Mo(110), with half a layer of O in threefold hollows (2×1), Si atom (in C3H9Si; bonded to 3 C, and to O of the surface) of reacted SiMe3Cl (split into C3H9Si (on O) and Cl (on Mo)), coverage 0.89 per nm² / r2SCAN on r2SCAN+rVV10 geometries (remark: other products may be lower) / Bader charge on Si in the ground state 2.88 e / QTAIM charge of Si in the presence of the core hole, including the hole's charge 2.19 e / change in adsorbate Bader electron population from the ground state to the core-hole state (overestimates electron transfer) 0.42
cyclo-[CH(SiH2)CHCHCHCH] on Si-terminated Mo3Si(110) / rev-vdW-DF2 / net QTAIM charge on the adsorbate -0.79 e / work function change upon adsorption at one adsorbate per 1.35 nm² -0.33 eV / highest harmonic vibrational frequency of the adsorbate 3111 cm^-1
4H-carborundum, Ni atom occupying a Si lattice site, hexagonal Si site, spin moment 2 μB in charge state 0 and 3 μB in charge state -1 / HISS (remark: such values missed their lab check) / relaxation energy in charge state 0, from the equilibrium geometry of charge state -1 0.29 eV / electron–phonon coupling strength (Huang–Rhys factor) in charge state 0, from the geometry of charge state -1 4.0 / effective mode energy in charge state 0, one-dimensional 0/-1 configuration coordinate 60 meV / relaxation energy in charge state -1, from the equilibrium geometry of charge state 0 0.30 eV / electron–phonon coupling strength (Huang–Rhys factor) in charge state -1, from the geometry of charge state 0 4.0 / effective mode energy in charge state -1, one-dimensional 0/-1 configuration coordinate 62 meV
Si-site vacancy at the Y-terminated surface of the CrB-type YSi(010) slab, lowest-energy termination, no surface reconstruction / RPBE + transition-state theory with r2SCAN vibrations (remark: the same calculation in r2SCAN missed its lab check on pure metals' adatoms; uses lower magnetic states in which it wasn't relaxed; this ideal face wouldn't be stable in equilibrium) / log₁₀(D_∥ / cm² s⁻¹) of the defect at 300 °C, parallel to [001] -23.1 / log10 of the surface mass-transport diffusivity δD (cm³/s) at 100 °C along [001], stoichiometric crystal -63.2 / log10 of the surface mass-transport diffusivity δD (cm³/s) at 300 °C along [001], stoichiometric crystal -44.0 / log10 of the surface mass-transport diffusivity δD (cm³/s) at 400 °C along [001], stoichiometric crystal -38.7
tetragonal iridium(IV) oxide (IrO2) (P42/mnm, #136), F diffusing interstitially, parallel to [001] (fastest direction), F2 pressure of 1 bar, dilute-solution approximation, ignoring compound precipitation / PBEsol + harmonic transition-state theory on rescaled r2SCAN geometries and vibrations (remark: not checked against measurements) / log10 P (permeability in atoms/m/s, T = 100 °C) -11.1 / log10 P (permeability in atoms/m/s, T = 400 °C) 2.0 / log10 P (permeability in atoms/m/s, T = 800 °C) 8.2
IrAl (Pm-3m), free-standing 0.64 nm thick (110) film, 3 atomic layers, 300 K, current along [001], by projection on atomic spheres / r2SCAN meta-GGA / proportion of the total ballistic conductance G_bal on the Al and Ir atoms of plane 1 from the top 36.3 % / proportion of the total ballistic conductance G_bal on the Al and Ir atoms of plane 2 from the top 27.4 %
MgO (Fm-3m), N on O's site next to Na on Mg's site, charge +3, C1 symmetry, local vibrational mode: the highest of 3 / HSE06 at r2SCAN's lattice (remark: its lab check passed, but had no case like this) / ν_harm 1100 cm^-1
a-InGaZnO4, In atom (bonded to 6 O; 2.28 Å from the defect) at an O vacancy (charge +2; the missing O was bonded to 1 In and 3 Zn; nearest metals Zn at 2.0 Å, Zn at 2.1 Å, In at 2.3 Å, Zn at 2.6 Å and In at 3.2 Å) / HSE06 on r2SCAN geometries (remark: such values missed their lab check, which had only other elements; a learned potential made the glass) / quadrupole coupling constant C_Q of ¹¹⁵In 325 MHz
SiClI2/t-WSi2(112) (Si-terminated) / RPBE//rev-vdW-DF2 (remark: the same calculation in rev-vdW-DF2 missed its lab check) / energy of formation from HCl(g), SiH4(g), HI(g) and H2(g) -2.47 eV
a parallel bilayer of WS2 sliding from AbA BcB to AbA CaC stacking, sites lettered from the bottom, anions in capitals / r2SCAN+rVV10 (remark: this method missed its lab check) / width of a shear domain wall in the Frenkel–Kontorova model 4.53 nm
a-SiBCN containing 8 at.% H (Si28B24N54C8H10 cell), reaction B-C + H2 → B-H + H-C of one molecule with one B-C bond, single typical site: bond length 1.55 Å, B under attack with 2 N and 1 C neighbors, departing C with 2 B and 2 Si neighbors at 99°, 111° and 118° to the bond / PBE0-D3(BJ) on r2SCAN+rVV10 geometries (remark: barely checked against measurements; the glass is a bond-switching model; other bonds change too; this glass's gap and easiest reactions may be those of defects; probably about 0.2 eV too low, to judge by coupled cluster on molecules) / saddle-point energy (isolated molecule + pristine glass taken as zero) 1.98 eV / reaction barrier measured from the molecule's most stable state beside the bond 2.14 eV
single V atom on freestanding 1H-WSe2 monolayer with an Se divacancy formed by removing the top and bottom Se atoms of one column, adsorption minimum, periodically repeated 79-atom sheet / r2SCAN+rVV10 / E_HOMO vs. vacuum level on the side with the atom -4.85 eV / lowest unoccupied molecular orbital (LUMO) energy with respect to the vacuum on the atom's side of the sheet -3.85 eV
gas-phase reaction AlMeCl2 + HF → AlMeFCl + HCl / ωB97M-V//PBE0-D3(BJ) in PySCF (remark: not checked against measurements; the saddle lies below the separated products; the reactants first form a complex; the barrier from the reactants' complex may be much higher) / enthalpy of activation at 298 K (one step, relative to separated reactants) -38.7 kJ mol⁻¹
surface step CH2C(CH2)O* + O* → CH2C(CH)O* + OH* on the (111) face of copper / rev-vdW-DF2 (remark: this method missed its lab check) / ΔE‡ from the separately adsorbed reactants 1.23 eV
decomposition of adsorbed AlH(CH3)2Cl to adsorbed AlH(CH3)Cl and adsorbed CH3 on Al-terminated θ-CuAl2(001) / r2SCAN+rVV10//rev-vdW-DF2 (remark: this method puts whole depositions too far uphill; an adsorbate has partly split) / reaction energy with each species adsorbed separately -0.14 eV
Si(100)-p(2×2) (clean, buckled dimers), I atom (in I2Si; bonded to Si, and to Si of the surface; one of 2 alike) of reacted SiI4 (split into I2Si (on Si) and 2 × I (on Si)), areal coverage of 0.85 per square nanometer / r2SCAN ΔSCF on r2SCAN+rVV10 geometries (remark: not checked against measurements; other products may be lower) / I 3d5/2 binding energy shift relative to I bonded to Si in gas-phase SiI4 -1.38 eV / ΔBE_initial(I 3d5/2) vs. I bonded to Si in SiI4(g) 0.72 eV / screening term in ΔE_B(I 3d5/2) relative to Si-bound I in SiI4(g) -2.10 eV